Crystal & Symmetry & Case & Method & Remark & Result \\
\hline
iron thiophosphate (FePS$_{3}$) & C2/m & - & PET-OMat-S (machine-learned potential) & not the ground state; doubtful: it includes the strain energy of another functional's geometry & formation energy -0.23 eV/atom \\
MnFe$_{3}$ & R$\bar{3}$m & -0.5% biaxial strain in the (11-20) plane & PET-OMat-S (machine-learned potential) & - & energy relative to the unstrained cell 0.538 meV/atom; mean in-plane stress, positive in tension -1.624 GPa \\